Within hybrid DFT (HSE06), TaTl₂RbS₄ (Ama2, no. 40) is found to have a calculated energy gap of 3.34 eV.
HfMnF₆ (Pmn2₁, no. 31) was studied in r2SCAN+U, where its calculated energy gap equals 5.72 eV.